{"formula": "Ba₂TiPbO₆", "sg": "No. 38", "xc": "DFT (PBEsol)", "lowest optical-branch frequency at the BZ center (negative for an imaginary mode) [1/cm]": 75.84}
{"formula": "TlCl", "sg": "Fm-3m", "case": "+1.5% uniaxial strain along [001]", "experiment": "unstrained TlCl (CsCl type, Pm-3m): electronic permittivity 5.1 (infrared reflectivity oscillator fit)", "xc": "DFT (PBE)", "lowest optical-branch frequency at the BZ center (negative for an imaginary mode) [1/cm]": 49.47, "average high-frequency dielectric constant": 4.007}
{"formula": "HfNbGe₂Si₂", "sg": "No. 5", "xc": "MACE-MPA-0 (machine-learned potential)", "lowest optical-branch frequency at the BZ center (negative for an imaginary mode) [1/cm]": 104.6}
{"formula": "Hf₃Mo₃CN₅", "sg": "No. 156", "xc": "MACE-MPA-0 (machine-learned potential)", "lowest optical-branch frequency at the BZ center (negative for an imaginary mode) [1/cm]": -101.6}
{"formula": "LiBiO₂", "sg": "No. 99", "case": "biaxially strained by +4.5% in the (100) plane", "xc": "PBE+D3(BJ)", "lowest optical-branch frequency at the BZ center (negative for an imaginary mode) [1/cm]": 207.8, "average high-frequency dielectric constant": 6.218, "direction-averaged n(0)": 2.494}
{"formula": "SnO₂", "sg": "No. 137", "case": "under an applied pressure of 2 GPa", "xc": "DFT (PBE)", "lowest optical-branch frequency at the BZ center (negative for an imaginary mode) [1/cm]": 11.62}
{"formula": "SrTi2GeO6", "sg": "P4/mmm", "xc": "MACE-MPA-0 (machine-learned potential)", "lowest optical-branch frequency at the BZ center (negative for an imaginary mode) [1/cm]": -219.1}
{"formula": "ZrN", "sg": "No. 194", "xc": "DFT (PBEsol)", "lowest optical-branch frequency at the BZ center (negative for an imaginary mode) [1/cm]": 177.5}
{"formula": "Ta₂ZnSn", "sg": "No. 47", "case": "(001) biaxial strain, ε∥ = +1.6%, ε⊥ = 0", "xc": "PET-OMAD-S (machine-learned potential)", "lowest optical-branch frequency at the BZ center (negative for an imaginary mode) [1/cm]": -36.50}
{"formula": "SnSiGe2", "sg": "I-42d", "case": "-3% biaxial strain in the (001) plane, other dimensions held", "xc": "DFT (PBEsol)", "lowest optical-branch frequency at the BZ center (negative for an imaginary mode) [1/cm]": 52.47}
{"formula": "PbCd3Se4", "sg": "R3m", "xc": "PET-MAD-S 1.6 (machine-learned potential)", "lowest optical-branch frequency at the BZ center (negative for an imaginary mode) [1/cm]": -25.01}
{"formula": "CuPt-ordered InP₀.₅As₀.₅", "xc": "PET-OMAD-S+D3(BJ) (machine-learned potential)", "lowest optical-branch frequency at the BZ center (negative for an imaginary mode) [1/cm]": 43.81}